DFT results

- TiRuO₄ (space group P4̄2₁m), neutral O monovacancy (V_{O}) (next to 2 Ru and 1 Ti), pure-element reservoirs, 24-atom supercell: r2SCAN formation energy 3.92 eV